[r²SCAN+U] BiVSbO₆ (C2/c): Curie temperature (Tc) = 2.1 K, T_ord (mean field) = 3.1 K, Weiss constant θ = 3.1 K, energy span of the magnon dispersion = 2.6 meV, spin-wave stiffness = 4.5 meV Å², exchange constant A = 0.02 pJ/m
[DFT (r2SCAN)] CrNi₂Pt (I4̄m2): volume = 12 Å^3/atom
[DFT (r2SCAN)] ScZrAl2 (Cmmm): net spin moment = 0.0 Bohr magnetons per atom
[DFT (r2SCAN)] Ti₂Ni₂PtCuAl₂ (P4̄m2): CIELAB lightness L* = 73, redness (a*) = -4, b* value = 0.00, chroma C* = 4
[DFT (r2SCAN)] Nb₈N (P4₂/mnm): NN Nb–N separation = 2.09 Å, Nb–Nb nearest-neighbor distance = 2.76 Å
[r²SCAN+U] NaCeSnCl₆ (P3̄1c): μ_0M = 0.044 T
[r²SCAN+U] CsK₂V₃F₁₂ (P1̄): F 2p electron count per atom (filled states) = 5.7, normalized first moment of the occupied F 2p projected density of states about the VBM = -4.73 eV
[DFT (r2SCAN)] TbMgCo₄ (F4̄3m) (remark: 4f moments left out): d ln M/d ln V = 0.90, bulk modulus = 121 GPa
[DFT (r2SCAN)] Au₅Zn (P4/mmm): unscreened Drude plasma frequency ħω_p = 8.17 eV, lowest bare plasma energy over all polarisations = 7.95 eV, LSPR quality factor −ε′/ε″ (λ = 633 nm) = 5.0, solar energy absorption of an opaque layer = 18 %, T_vis of a 10 nm film = 55 %, spectral extent of optical hyperbolicity = 0.00 eV
[DFT (r2SCAN)] Ta₅Nb₄Pt (P4/mmm): electronic density of states at the Fermi level N(E_F) = 1.04 per eV per atom
[DFT (r2SCAN)] manganese monoboride (I4₁/amd): CIELAB lightness L* = 79, redness (a*) = -1, b* value = 4, chroma C* = 4
[DFT (r2SCAN)] La₃Au₅Zn₆ (Immm): reflectance at 450 nm = 54 %, reflectance at 550 nm = 63 %, reflectance at 633 nm = 63 %, reflectance at 650 nm = 64 %
[r²SCAN+rVV10] Hg₃Sb₂Br₂ (P1̄): E_hull = 56 meV/atom, cohesive energy (E_coh) = 1.78 eV/atom, theoretical density = 7.10 g/cm³, formation energy per atom including spin-orbit coupling = -0.238 eV/atom
[r²SCAN+rVV10] BaY₂Se₄ (Pnma): electron band mass = 0.51 m_e
[DFT (r2SCAN)] Sr₂Au₇Zn (P4̄m2): absorption cross section per unit volume of a small sphere in water from 400 to 700 nm = 31 μm²/μm³, absorption cross section per unit volume of a small sphere in water from 700 to 1350 nm = 5.5 μm²/μm³
[DFT (r2SCAN)] MnFe (P4/mmm): μ_0M = 1.15 T, spin polarization of the density of states at the Fermi level = -29 %
[DFT (r2SCAN)] Ti₂TaSn (Cmcm): unscreened Drude plasma frequency ħω_p = 3.05 eV, lowest bare plasma energy over all polarisations = 2.79 eV, lowest bulk plasmon energy = 18.35 eV, solar energy absorption of an opaque layer = 45 %, T_vis of a 10 nm film = 24 %, spectral extent of optical hyperbolicity = 0.00 eV
[DFT (r2SCAN)] SrRh₄Sb₁₂ (Im3̄), 121Sb Mössbauer spectrum: Sb isomer shift δ (vs. InSb) = -0.83 mm/s, Sb Mössbauer quadrupole coupling constant e²qQ = 5.84 mm/s, V_zz(Sb) = -13.3 ×10²¹ V/m², η of the EFG at Sb = 0.44
[DFT (r2SCAN)] Nb₄SiBi₂ (I4/mcm): D(E_F) with spin-orbit interaction = 0.63 per eV per atom
[r²SCAN+rVV10] SrSn₄Se₆ (P1): E_hull = 90 meV/atom, cohesive energy (E_coh) = 3.64 eV/atom, theoretical density = 5.28 g/cm³, formation energy per atom including spin-orbit coupling = -0.720 eV/atom
[r²SCAN+rVV10] Sc₅Bi₄ (I4/m): electronic density of states at the Fermi level N(E_F) = 0.48 per eV per atom
[r²SCAN+rVV10] AsSAt (P21/c): average net Bader charge per As atom = 0.70 e, average net Bader charge per S atom = -0.58 e, average net Bader charge per At atom = -0.12 e
[r²SCAN+rVV10 shifted to the HSE06 gap] LaMnInSe3 (Cmcm): real part of the refractive index for E ∥ a at 589 nm = 3.23, refractive index along the b axis at 589 nm = 3.08, refractive index n in the crystallographic c direction at λ = 589 nm = 3.10
[DFT (r2SCAN)] LaP₇ (P2₁/c): energy offset between the first and second valence bands = 0.00 eV